EuZnSbF, slab model of the (100) surface, about 8 Å thick by HSE -> ionization potential (IP) 3.40 eV